1. Ge(111) with one H on every top Ge atom after H→Br exchange of 0.8 per nm², reaction H(surface) + 1/2 Br2(g) → Br(surface) + 1/2 H2(g), 1.25 nm² cell: r2SCAN+rVV10 (remark: this method missed its lab check on metals) mean reaction energy (from zero up to this coverage) -1.46 eV